Calculated properties

RPBE gives Sr₂ZrRuO₆ (P4/mmm) (at 2 GPa) (remark: doubtful) a density of states within about 0.2 eV of the Fermi level of 0.275 states/eV per atom and a largest spin moment on one atom of 1.343 μB.
GGA-PBE predicts that AgSb3 (Pm-3m) (on the lattice of AgBi3) has a density of states within about 0.2 eV of the Fermi level of 0.781 states/eV per atom.
LDA predicts that HfZrTi2Si4 (Pm) has a density of states within about 0.2 eV of the Fermi level of 0.283 states/eV per atom.
r²SCAN gives WS₂ (P4₂/mnm) a density of states within about 0.2 eV of the Fermi level of 0.504 states/eV per atom.
r2SCAN+rVV10 predicts that RuCoNi₃Al₅ (Amm2) (+3% uniaxial strain along [010]) has a density of states within about 0.2 eV of the Fermi level of 0.350 states/eV per atom, a spin polarisation near the Fermi level of -10.88 % and a largest spin moment on one atom of 1.126 μB.
SCAN predicts that B₂NSb (R3m) has a density of states within about 0.2 eV of the Fermi level of 0.181 states/eV per atom and a mean Fermi velocity of 4.337 10⁵ m/s.
GGA-PBEsol gives CoNi₂Cu (C2/m) (+2% biaxial strain in the (001) plane, other dimensions held) a density of states within about 0.2 eV of the Fermi level of 1.119 states/eV per atom, a mean Fermi velocity of 2.524 10⁵ m/s, a spin polarisation near the Fermi level of -68.41 %, a largest spin moment on one atom of 1.694 μB, an energy relative to the unstrained cell of 12.38 meV/atom and a mean in-plane stress, positive in tension of 8.914 GPa.
SCAN gives ZrNbN₂ (P6̄m2) (+1.2% uniaxial strain along [11-20]) a density of states within about 0.2 eV of the Fermi level of 0.398 states/eV per atom and a mean Fermi velocity of 4.182 10⁵ m/s.
LDA gives CrPtSe4 (P-3m1) a density of states within about 0.2 eV of the Fermi level of 0.400 states/eV per atom, a spin polarisation near the Fermi level of 62.32 % and a largest spin moment on one atom of 2.504 μB.
LDA predicts that TaNbAsP (Imm2) has a density of states within about 0.2 eV of the Fermi level of 0.162 states/eV per atom.
GGA-PBE predicts that YRe₂SiC (Cmcm) has a density of states within about 0.2 eV of the Fermi level of 0.448 states/eV per atom.
RPBE gives a sheet of Fe2SeTe (remark: doubtful) a density of states within about 0.2 eV of the Fermi level of 0.475 states/eV per atom and a spin polarisation near the Fermi level of -15.95 %.